Simulation summary

gas-phase dissociative electron attachment e⁻ + SnH2(NHMe2) → SnH(NHMe2)⁻ (as loosely held pieces) + H by r²SCAN-D4//ωB97X-D3(BJ) (remark: not checked against measurements) => Eth (thermochemical, 0 K) 2.03 eV
gas-phase dissociative ionization e⁻ + HMe-amd → CH3NHC(CH3)NCH2 + H⁺ + 2 e⁻, parent molecule: N,N'-dimethylacetamidine by PBE0-D3(BJ)//ωB97X-D3(BJ) => Eth (thermochemical, 0 K) 17.11 eV
gas-phase DEA reaction SnFI2 + e⁻ → SnI2⁻ + F by B2GP-PLYP-D3(BJ)//ωB97X-D3(BJ) (remark: not checked against measurements) => Eth (thermochemical, 0 K) 1.22 eV
electron-impact ion-pair formation from gas-phase SiFCl3 giving SiFCl2⁺ and Cl⁻ by PBE0-D3(BJ)//ωB97X-D3(BJ) (remark: not checked against measurements) => Eth (thermochemical, 0 K) 9.42 eV
gas-phase ion-pair formation e⁻ + BH2Ph → BHPh⁺ + H⁻ + e⁻ by PBE0-D3(BJ)//ωB97X-D3(BJ) (remark: not checked against measurements) => Eth (thermochemical, 0 K) 10.28 eV
the gas-phase dissociative ionization e⁻ + IrHF → IrH + F⁺ + 2 e⁻ by ωB97M-V//ωB97X-D3(BJ) (remark: not checked against measurements; a ground state's spin is unsure) => Eth (thermochemical, 0 K) 21.42 eV
electron-impact ion-pair formation from gas-phase RuCl(CO)4 giving Ru(CO)4⁺ and Cl⁻ by B2GP-PLYP-D3(BJ)//ωB97X-D3(BJ) (remark: not checked against measurements) => Eth (thermochemical, 0 K) 6.88 eV
dissociative electron ionisation of an isolated CHF2CF2CH2F molecule into CHF2CF2CHF⁺, atomic hydrogen and 2 outgoing electrons, parent molecule: 1,1,2,2,3-pentafluoropropane by r²SCAN-D4//ωB97X-D3(BJ) => Eth (thermochemical, 0 K) 13.26 eV
gas-phase dissociative ionization e⁻ + SiMe2(iBu) → SiMe2⁺ + iBu + 2 e⁻ by ωB97M-V//ωB97X-D3(BJ) (remark: not checked against measurements) => Eth (thermochemical, 0 K) 10.19 eV
process e⁻ + Sc(NCO)3 → Sc(NCO)2⁻ + NCO (DEA, gas phase) by r²SCAN-D4//ωB97X-D3(BJ) (remark: not checked against measurements) => Eth (thermochemical, 0 K) 3.76 eV
gas-phase EI fragmentation pathway CF2ClBr + e⁻ → CF2Cl + Br⁺ + 2e⁻ by B2GP-PLYP-D3(BJ)//ωB97X-D3(BJ) (remark: this method's mean absolute error is over its lab check's limit) => Eth (thermochemical, 0 K) 14.32 eV
gas-phase dissociative electron attachment e⁻ + HiPr-amd → (CH3)2CHNHC(CH3)NC(CH3)2 + H⁻, parent molecule: N,N'-diisopropylacetamidine by B2GP-PLYP-D3(BJ)//ωB97X-D3(BJ) (remark: not checked against measurements) => Eth (thermochemical, 0 K) 3.19 eV
the gas-phase dissociative electron attachment e⁻ + SiF2BrI → SiFBrI + F⁻ by r²SCAN-D4//ωB97X-D3(BJ) (remark: not checked against measurements) => Eth (thermochemical, 0 K) 3.07 eV
dissociative electron ionisation of an isolated SiHClI molecule into SiHCl⁺, atomic iodine and 2 outgoing electrons by r²SCAN-D4//ωB97X-D3(BJ) (remark: not checked against measurements) => Eth (thermochemical, 0 K) 11.14 eV
the gas-phase dissociative electron attachment e⁻ + CuHF → CuH + F⁻ by PBE0-D3(BJ)//ωB97X-D3(BJ) (remark: not checked against measurements) => Eth (thermochemical, 0 K) 0.10 eV
gas-phase dissociative ionization e⁻ + SiHEt → SiH + C2H5⁺ + 2 e⁻ by B2GP-PLYP-D3(BJ)//ωB97X-D3(BJ) (remark: not checked against measurements) => Eth (thermochemical, 0 K) 10.92 eV
gas-phase EI fragmentation pathway Ge(O)H2 + e⁻ → GeH2 + O⁺ + 2e⁻ by PBE0-D3(BJ)//ωB97X-D3(BJ) (remark: not checked against measurements) => Eth (thermochemical, 0 K) 18.26 eV
gas-phase ion-pair formation e⁻ + SiH2(PMe3) → SiH2⁻ + PMe3⁺ + e⁻ by B2GP-PLYP-D3(BJ)//ωB97X-D3(BJ) (remark: not checked against measurements) => Eth (thermochemical, 0 K) 8.35 eV
the gas-phase ion-pair formation e⁻ + PtCl3 → PtCl2⁺ + Cl⁻ + e⁻ by PBE0-D3(BJ)//ωB97X-D3(BJ) (remark: not checked against measurements) => Eth (thermochemical, 0 K) 8.79 eV
the gas-phase dissociative electron attachment e⁻ + InClBr → InCl + Br⁻ by CCSD(T)//ωB97X-D3(BJ) (remark: not checked against measurements) => Eth (thermochemical, 0 K) -1.97 eV
the gas-phase ion-pair formation e⁻ + SiH2F → SiH2⁺ + F⁻ + e⁻ by r²SCAN-D4//ωB97X-D3(BJ) (remark: not checked against measurements) => Eth (thermochemical, 0 K) 11.26 eV
Cu⁻ + OAc channel in DEA to Cu(OAc) in the gas phase by CCSD(T)//ωB97X-D3(BJ) (remark: not checked against measurements) => Eth (thermochemical, 0 K) 2.46 eV
gas-phase dissociative electron attachment e⁻ + MoO(OMe) → Mo(OMe)⁻ + O by B2GP-PLYP-D3(BJ)//ωB97X-D3(BJ) (remark: not checked against measurements) => Eth (thermochemical, 0 K) 6.34 eV
gas-phase dissociative electron attachment e⁻ + PH2(NHtBu) → PH2⁻ + NHtBu by B2GP-PLYP-D3(BJ)//ωB97X-D3(BJ) (remark: not checked against measurements) => Eth (thermochemical, 0 K) 1.90 eV
the gas-phase dissociative ionization e⁻ + Se(OMe)2 → Se(OMe)⁺ + OCH3 + 2 e⁻ by PBE0-D3(BJ)//ωB97X-D3(BJ) (remark: not checked against measurements) => Eth (thermochemical, 0 K) 10.96 eV
gas-phase dissociative electron attachment e⁻ + Rh(MeCp)(cod) → Rh(cod)⁻ + MeCp, cod: 1,5-cyclooctadiene by PBE0-D3(BJ)//ωB97X-D3(BJ) (remark: not checked against measurements; a ground state's spin is unsure) => Eth (thermochemical, 0 K) 3.85 eV
the gas-phase dissociative ionization e⁻ + VO(NH2)2 → V(NH2)2⁺ + O + 2 e⁻ by PBE0-D3(BJ)//ωB97X-D3(BJ) (remark: not checked against measurements) => Eth (thermochemical, 0 K) 13.26 eV
gas-phase dissociative electron attachment e⁻ + SnHEt3 → SnEt3⁻ + H by r²SCAN-D4//ωB97X-D3(BJ) (remark: not checked against measurements) => Eth (thermochemical, 0 K) 1.51 eV
gas-phase dissociative electron attachment e⁻ + InMe(AsH3) → In(AsH3)⁻ + CH3 by B2GP-PLYP-D3(BJ)//ωB97X-D3(BJ) (remark: not checked against measurements) => Eth (thermochemical, 0 K) 1.87 eV
dissociative electron ionisation of an isolated TiH2Cl2 molecule into TiHCl2⁺, atomic hydrogen and 2 outgoing electrons by r²SCAN-D4//ωB97X-D3(BJ) (remark: not checked against measurements; a ground state's spin is unsure) => Eth (thermochemical, 0 K) 10.78 eV
reaction BOCl(g) + e⁻ → BCl(g) + O⁻(g) by PBE0-D3(BJ)//ωB97X-D3(BJ) (remark: not checked against measurements) => Eth (thermochemical, 0 K) 6.88 eV
dissociative electron ionisation of an isolated RuFCl2 molecule into RuFCl⁺, atomic chlorine and 2 outgoing electrons by B2GP-PLYP-D3(BJ)//ωB97X-D3(BJ) (remark: not checked against measurements; an electronic state is unsure) => Eth (thermochemical, 0 K) 12.38 eV